Simulation summary

Q: What does r2SCAN meta-GGA give for magnesium monosulfide in P6<sub>3</sub>mc?
A: The valence-band hole effective mass within the ab plane is 3.4 mₑ and the hole effective mass along the c axis is 1.1 mₑ.

Q: What does r2SCAN meta-GGA give for Cs₂CePd₃F₁₂ in R-3m?
A: The valence-band hole effective mass within the ab plane is 3.5 mₑ.

Task: estimate the r2SCAN meta-GGA result for alpha-barium fluorozirconate.
Answer: b-axis hole effective mass 7.7 mₑ, m<sub>h</sub>* (12° from a*) 9.4 mₑ and hole band mass in a direction inclined at 12° to [001] 22 mₑ

Task: estimate the r2SCAN meta-GGA result for NaLi<sub>2</sub>PdF<sub>8</sub> (sodium lithium palladium fluoride) in P2/m.
Answer: m<sub>h</sub> at 2° to [100] 3.7 mₑ and hole eff. mass (2° from ab-plane normal) 4.7 mₑ

Task: estimate the r2SCAN+rVV10 result for BiTeI in P3m1.
Answer: valence-band hole effective mass within the ab plane 0.75 mₑ and hole effective mass along the c axis 0.89 mₑ

Task: estimate the r2SCAN+rVV10 result for C<sub>18</sub>H<sub>12</sub>O<sub>14</sub>Yb<sub>2</sub> in P-1.
Answer: effective hole mass 14° away from the [11−1] direction 18 mₑ and effective hole mass 13° away from the [1−10] direction 21 mₑ

Task: estimate the r2SCAN meta-GGA result for NaLi<sub>2</sub>CoH<sub>6</sub> (sodium lithium cobalt hydride) in P-3m1.
Answer: valence-band hole effective mass within the ab plane 23 mₑ

Q: What does r2SCAN+rVV10 give for C<sub>20</sub>H<sub>24</sub>N<sub>8</sub>O<sub>6</sub>S<sub>6</sub> in P-1?
A: The m<sub>h</sub>* (6° from a*) is 1.1 mₑ and the effective mass of holes at 2° to the b-axis is 2.4 mₑ.

Task: estimate the r2SCAN meta-GGA result for ScTaCo<sub>2</sub>Bi<sub>2</sub> intermetallic in Pmn2<sub>1</sub>.
Answer: hole effective mass along [100] 0.46 mₑ, hole effective mass along the c axis 0.95 mₑ and b-axis hole effective mass 44 mₑ

Q: What does r2SCAN+rVV10 give for TeSe<sub>2</sub> in P2?
A: The m<sub>h</sub>* (25° from a*) is 0.24 mₑ, the b-axis hole effective mass is 0.66 mₑ and the effective hole mass 10° away from the [10−1] direction is 0.72 mₑ.

Q: What does r2SCAN meta-GGA give for K2GeTe3O12 in R-3m?
A: The valence-band hole effective mass within the ab plane is 4.2 mₑ and the hole effective mass along the c axis is 2.2 mₑ.

Task: estimate the r2SCAN+rVV10 result for C12H16B2Mg in P21/c.
Answer: hole eff. mass (2° from ab-plane normal) 4.0 mₑ, m<sub>h</sub> at 2° to [100] 7.5 mₑ and b-axis hole effective mass 12 mₑ

Q: What does r2SCAN meta-GGA give for Ga<sub>3</sub>Cm(BO<sub>3</sub>)<sub>4</sub> in R32?
A: The valence-band hole effective mass within the ab plane is 4.1 mₑ and the hole effective mass along the c axis is 13 mₑ.

Q: What does r2SCAN meta-GGA give for Ag<sub>2</sub>CoTi<sub>2</sub>S<sub>6</sub> (silver cobalt titanium sulfide) in C2/m?
A: The b-axis hole effective mass is 2.2 mₑ, the m<sub>h</sub> at 16° to [100] is 4.9 mₑ and the hole eff. mass (16° from ab-plane normal) is 13 mₑ.

Task: estimate the r2SCAN meta-GGA result for ZrGe<sub>2</sub>O<sub>6</sub> in C2/c.
Answer: hole effective mass along the c axis 2.0 mₑ and b-axis hole effective mass 3.6 mₑ

Q: What does r2SCAN+U give for Ba<sub>5</sub>AlMo<sub>2</sub>O<sub>11</sub> (barium aluminum molybdenum oxide) in Pnma?
A: The hole effective mass along the c axis is 4.8 mₑ, the b-axis hole effective mass is 23 mₑ and the hole effective mass along [100] is 37 mₑ.